PBEsol gives the (100) surface plane of GaInTi4 (space group C2/m) (13.5 Å thick film) a vacuum work function of 3.9 eV.
r2SCAN gives the (100) surface plane of AuPd2Y2 (space group P4/mbm) (3.7 Å thick film) a vacuum work function of 3.7 eV.
r2SCAN+SOC predicts that the (110) surface of Ta2MoPd (space group P4/mmm) (6.9 Å film) has a vacuum work function of 4.6 eV.
PBEsol gives the (001) surface plane of CuBa2O4 (space group I4/mmm) (12.8 Å thick film) a vacuum work function of 3.3 eV.
r2SCAN gives a (0001)-cut slab of Sn2V (t ≈ 7 Å, outermost Sn atoms replaced with Pb) a vacuum work function of 3.9 eV.
PBEsol predicts that a (100)-cut slab of NiTiBaAs2 (t ≈ 12 Å, outermost Ti atoms replaced with Zr) has a vacuum work function of 3.8 eV.
HSE06 gives the (100) surface plane of Sn6AuNi (space group C2/m) (9.4 Å thick film) a vacuum work function of 4.2 eV.
HSE06 gives the (110) surface plane of IrMoZrHf (space group F-43m) (9.2 Å thick film) a vacuum work function of 4.2 eV.